Computed values

Compound	Space group	Theory	E − E(Pnnm) [meV/atom]
InS	R-3m	rev-vdW-DF2	19.59
Pt2B	P63/mmc	PET-OMat-S (machine-learned potential)	68.03
CaCl2	P42/mnm	PBEsol	0.730
PbO2	I41/amd	SevenNet-l3i5 (machine-learned potential)	55.03
MgSe2	C2/m	PBEsol	65.27